First-principles data

We ran r2SCAN+U on F2FeNaO6P2 (P21/c, no. 14) and found that its energy offset ΔE to the next same-spin valence band is 0.00 eV.
We ran r²SCAN on AlIr2La2 (Cmce, no. 64) and found that its enthalpy of formation is -0.8 eV atom⁻¹.